Calculated properties

According to r²SCAN+rVV10, the point defect V_Se⁰ in Te3SeO8 (P-1, No. 2) (selenium chemical potential at its upper limit) has a defect formation energy of 3.69 eV.

According to r²SCAN+U, a neutral Cl vacancy in Mn2(PO4)Cl (Pna21) (Cl-rich) has a defect formation energy of 4.42 eV.